orthorhombic Ag2 Ge1 S4 Sr1 (I222) by PBEsol (remark: doubtful: the gap is so narrow that the bands may be inverted) → direction-averaged hole mass m_h (harmonic mean) 0.374 mₑ
tetragonal ordered Cd0.25Zn0.75Se (P-4m2), (110)-plane biaxial strain: +0.75% by PBEsol → frequency of the lowest Γ-point optical mode (negative values denote imaginary frequencies) 43.80 1/cm